DFT results

We ran r2SCAN+rVV10 on a top Sc atom (originally bonded to 5 F) carrying 1 dmae (the surface has 1 F fewer; dmae = 2-dimethylaminoethoxide) on ScF3(100) slab at its fivefold-coordinated site (cell area 1.62 nm²) (remark: includes a rearrangement of the surface) and found that its Bader charge of the Sc atom is 2.23 e, its total Bader charge of the ligands is -0.56 e, its outward displacement of the Sc atom is 0.19 Å, its length of the Sc atom's shortest bond to the surface is 2.02 Å and its number of the Sc atom's remaining bonds to the surface is 4.